## hexagonal NiNbP2 (space group P63/mmc), lattice parameters set to NiMoP2 values
PBEsol+DMFT results
largest lasting moment of a d shell in the paramagnet: 0.047 μB
largest instantaneous moment of a d shell: 1.708 μB
mass enhancement of the quasiparticles: 1.102

## monoclinic Ti2Mg (space group C2/m)
PBEsol+DMFT results
largest lasting moment of a d shell in the paramagnet: 0.097 μB
largest instantaneous moment of a d shell: 1.700 μB
mass enhancement of the quasiparticles: 1.197

## tetragonal YNiSiN (space group P4/nmm), lattice parameters set to LaNiSiN values
PBEsol+DMFT results
largest lasting moment of a d shell in the paramagnet: 0.076 μB
largest instantaneous moment of a d shell: 0.994 μB
mass enhancement of the quasiparticles: 1.164

## hexagonal FeGe (space group P6/mmm)
PBEsol+DMFT results
largest lasting moment of a d shell in the paramagnet: 1.189 μB
largest instantaneous moment of a d shell: 2.013 μB
mass enhancement of the quasiparticles: 2.934

## orthorhombic NbSi (space group Cmcm)
PBEsol+DMFT results
largest lasting moment of a d shell in the paramagnet: 0.072 μB
largest instantaneous moment of a d shell: 1.724 μB
mass enhancement of the quasiparticles: 1.095

## hexagonal Ti2RuNiAl2 (space group P-6m2)
PBEsol+DMFT results
largest lasting moment of a d shell in the paramagnet: 0.196 μB
largest instantaneous moment of a d shell: 1.614 μB
mass enhancement of the quasiparticles: 1.228

## tetragonal AgMn2InTe4 (space group I-42m), biaxially strained by +0.75% in the (001) plane
PBEsol+DMFT results
largest lasting moment of a d shell in the paramagnet: 4.818 μB
largest instantaneous moment of a d shell: 4.838 μB

## orthorhombic Mn2Co3In (space group Cmmm)
PBEsol+DMFT results
largest lasting moment of a d shell in the paramagnet: 3.519 μB
largest instantaneous moment of a d shell: 3.684 μB